DFT results

1. gaseous ReCl5, name: rhenium pentachloride: ωB97M-V//ωB97X-D3(BJ) contribution of rhenium 5d atomic orbitals to the molecular orbital holding the excess electron in the relaxed anion 58 %, contribution of chlorine 3p atomic orbitals to the molecular orbital holding the excess electron in the relaxed anion 40 %, excess-electron orbital RMS radius (optimised anion) 1.8 angstrom